Computed values

Calculations on NdCu2Si2 [I4/mmm] with DFT-r2SCAN yield a formation energy of -0.6 eV/atom.
Calculations on LiSc2Zr3Ni4CuPb2Sn3 [I-4m2] with r2SCAN+rVV10 yield a formation energy of -0.6 eV/atom.
Calculations on Rb2UBr6 [P21/c] with HSEsol yield a formation energy of -1.9 eV/atom.
Calculations on Pb2Ti4O9F2 [C2/m] with DFT-r2SCAN yield a formation energy of -3.0 eV/atom.
Calculations on ZnTa2N4 [Fd-3m] with DFT-r2SCAN yield a formation energy of -1.0 eV/atom.
Calculations on AgScHfSe2S2 [P4122] with DFT-HSE06 yield a formation energy of -1.5 eV/atom.
With DFT-r2SCAN, we obtain for K6Li4Ba5Mg5H30 [R-3m] a formation energy of -0.5 eV/atom.
Calculations on VSbO5 [Pnna] with DFT-r2SCAN yield a formation energy of -2.0 eV/atom.
With r2SCAN+rVV10, we obtain for CuPt-ordered InGaAs2 [R3m] a formation energy of -0.4 eV/atom.
Calculations on Zn2InCl5 [Fd-3m] with r2SCAN+rVV10 yield a formation energy of -1.3 eV/atom.
Calculations on Zn3(AsO4)2 [Cmce] with DFT-HSE06 yield a formation energy of -1.4 eV/atom.
With r2SCAN+rVV10, we obtain for CuZn6AlSe8 [F-43m] a formation energy of -0.8 eV/atom.
Calculations on NdHoB2N4 [R32] with DFT-r2SCAN yield a formation energy of -1.6 eV/atom.
With r2SCAN+rVV10, we obtain for β-SrCN2 [R-3m] a formation energy of -1.0 eV/atom. When SrCN2 (phase not stated) is measured, the formation enthalpy is -72.5 kcal/mol (298 K).
With DFT-r2SCAN, we obtain for Y3PuGe3 [R3c] a formation energy of -0.9 eV/atom.
With DFT-r2SCAN, we obtain for Ir3PtP2 [I41md] a formation energy of -0.5 eV/atom.
With DFT-r2SCAN, we obtain for ThMg7B16 [P6/mmm] a formation energy of -0.2 eV/atom.
With DFT-PBEsol, we obtain for SrB2O4 [Pbcn] a formation energy of -2.8 eV/atom.
With DFT-r2SCAN, we obtain for YFeSi [Pnma] a formation energy of -0.5 eV/atom.
Calculations on ThCoGa [C2/m] with DFT-r2SCAN yield a formation energy of -0.5 eV/atom.
Calculations on spinel Y2CdSe4 with r2SCAN+rVV10 yield a formation energy of -1.8 eV/atom.
With r2SCAN+rVV10, we obtain for PbLaS [Pmmn] a formation energy of -1.6 eV/atom.
Calculations on LiHfCu4 [F-43m] with DFT-r2SCAN yield a formation energy of -0.1 eV/atom.
With r2SCAN+rVV10, we obtain for Mg(BF4)2 [P-3m1] a formation energy of -3.3 eV/atom.
Calculations on WO2 [P21] with r2SCAN+U yield a formation energy of -1.9 eV/atom. In the lab, WO2 (P21/c) shows a formation enthalpy of -589.5 kJ/mol (298.15 K).
Calculations on SrY2Te4 [P2/m] with r2SCAN+rVV10 yield a formation energy of -1.8 eV/atom.
With r2SCAN+U+rVV10, we obtain for Fe7Si3O10(OH)8 [P1] a formation energy of -1.8 eV/atom.
With HSE06+D3, we obtain for NbW2S5Cl [R3m] a formation energy of -1.1 eV/atom.
Calculations on HgTa2S4 [R32] with r2SCAN+rVV10 yield a formation energy of -1.0 eV/atom.
With DFT-r2SCAN, we obtain for LiRhZnSi [F-43m] a formation energy of -0.5 eV/atom.
With r2SCAN+rVV10, we obtain for Mg3HgTe8 [R-3] a formation energy of -0.5 eV/atom.
With DFT-r2SCAN, we obtain for Heusler Ni2NbSn a formation energy of -0.2 eV/atom.